According to DD-r2SCAN, W on Hf's site next to a vacancy of Zr in HfZrO4 (space group Pc) (an ordered alloy, in its lowest form at each charge) (remark: the supercell may bias an open shell's anisotropy; not checked against measurements) has a strain derivative of the defect formation energy, dE_f/dε, for biaxial tension in the (001) plane, q = -4, EF at the VBM of -65 meV/% and a dE_f/dε (uniaxial stress ∥ [100], tensile ε > 0, q = -4, EF = E_VBM) of 67 meV/%. According to r2SCAN, the V_O–Si_Hf center in polar orthorhombic HfO2 (space group Pca21, No. 29) (in its lowest form at each charge) (remark: the supercell may bias an open shell's anisotropy; not checked against measurements) has a strain derivative of the defect formation energy, dE_f/dε, for biaxial tension in the (001) plane, q = +1, EF at the VBM of 88 meV/% and a dE_f/dε (uniaxial stress ∥ [100], tensile ε > 0, q = +1, EF = E_VBM) of -33 meV/%. According to DD-r2SCAN, the V_O–V_O center in θ-Al2O3 (in its lowest form at each charge) (remark: the supercell may bias an open shell's anisotropy; not checked against measurements) has a strain derivative of the defect formation energy, dE_f/dε, for biaxial tension in the (001) plane, q = -1, EF at the VBM of 32 meV/% and a dE_f/dε (uniaxial stress ∥ [100], tensile ε > 0, q = -1, EF = E_VBM) of -8 meV/%. According to r2SCAN, the Zn_Ga–W_In center in InGaZnO4 (space group P2/m, No. 10) (with its cations ordered, in its lowest form at each charge) (remark: the supercell may bias an open shell's anisotropy; not checked against measurements) has a strain derivative of the defect formation energy, dE_f/dε, for biaxial tension in the (001) plane, q = +1, EF at the VBM of 68 meV/% and a dE_f/dε (uniaxial stress ∥ [100], tensile ε > 0, q = +1, EF = E_VBM) of 4 meV/%.